Crystal, System, Functional, Remark, Result
amorphous ternary oxide containing gallium and zinc in a mole ratio of 5 to 1, "Ga atom (neighbours O at 1.83, 1.84, 1.85 and 1.88 Å; nearest metal Ga at 2.96 Å; 2.44 Å from the defect) at interstitial H (charge +1; as a hydroxyl; nearest metals Ga at 2.4 Å, Ga at 2.4 Å, Ga at 2.8 Å, Zn at 2.9 Å and Ga at 3.0 Å)", HSE06 ΔSCF on r2SCAN geometries, "not checked against measurements; a learned potential made the glass; without the cell's charged background, about 0.2 eV higher per unit of positive charge", Ga 2p binding energy relative to the average for gallium in the defect-free film 0.59 eV
Rh in place of one Mo atom 4.6 Å below the Mo(100) surface, -, r2SCAN+rVV10 on rescaled rev-vdW-DF2 geometries, the same calculation in rev-vdW-DF2 missed its lab check on pure metals, reaction energy ΔE for host + Rh(s) → Rh-substituted host + Mo(s) 0.40 eV
wet-etch step in which aqueous HF cleaves the Si-H bond on silicon (modeled as the cluster SiH(SiH3)2-H), "6 additional explicit water molecules, 1 M etchant, associative mechanism", r2SCAN-D4/SMD//B3LYP-D4, this method missed its lab check, "overall free-energy barrier ΔG‡ (25 °C, largest climb from the reactants or any earlier minimum) 77.0 kJ mol⁻¹; log10 of the pseudo-first-order Eyring rate constant per bond in s⁻¹ at 25 °C and 1 mol/L etchant -0.7"
amorphous In-Ga oxide (In:Ga = 1:2), "O atom (bonded to 1 In and 2 Ga at 1.88 to 2.11 Å), defect-free, quenched sample 5", r2SCAN meta-GGA, such values missed their lab check; a learned potential made the glass, electric quadrupole coupling constant C_Q of the O-17 nucleus 4.43 MHz; quadrupolar asymmetry parameter ηQ 0.27
gaseous VO(OiPr)3, name: triisopropoxooxovanadium, binary-encounter-Bethe (BEB) theory on G0W0 levels//ωB97X-D3(BJ), not checked against measurements, maximum total electron-impact ionization cross section 36.6 Å²; electron energy at which the ionization cross section peaks 80 eV
amorphous SiO2 with 4.1 OH per nm², "band of the rock of CH3 bonded to C (mixed with the C-C stretch of CH3 bonded to C; 2 modes per cell) at the reacting site before the step O-H* + O-Ru(EtCp)* → (O)2Ru* + EtCpH (earlier: Ru(EtCp)(dmpd) binds at O-H and loses dmpd as Hdmpd; dmpd = 2,4-dimethylpentadienyl), 1.5 nm² cell", rev-vdW-DF2, "such values missed their lab check in r2SCAN+rVV10; one small patch, and a learned potential made the glass", mean harmonic wavenumber weighted by IR intensity 1049 1/cm
amorphous ternary oxide containing indium and zinc in a mole ratio of 5 to 1, "O atom (bonded to 3 In and 1 Zn at 2.07 to 2.27 Å), defect-free, melt-quenched sample 3", r2SCAN meta-GGA, such values missed their lab check; a learned potential made the glass, electric quadrupole coupling constant C_Q of the O-17 nucleus 2.56 MHz; quadrupolar asymmetry parameter ηQ 0.85
the aqueous oxidation of the Ge-Si bond of GeH2(SiH3)-SiH3 (a cluster model of SiGe) by H2O2, "no further explicit waters, etchant at 1 mol/L, one-step oxidation", ωB97M-V/SMD//B3LYP-D4, this method missed its lab check, "ΔGRC relative to isolated reactants (T = 25 °C) 26.6 kJ mol⁻¹; relative free energy of the TS (Ge-Si and O-O cleavage with Ge-O and Si-O formation, separated reactants = 0, 25 °C) 159.0 kJ mol⁻¹; relative free energy of the product complex (PC) at 25 °C, with the sum of the isolated reactants set to zero -409.4 kJ mol⁻¹"